Compound & Symmetry & Functional & Enthalpy of formation [eV atom⁻¹] \\
\hline
CeNiAlSn3 & Cmcm & MACE-MPA-0 (machine-learned potential) & -0.39 \\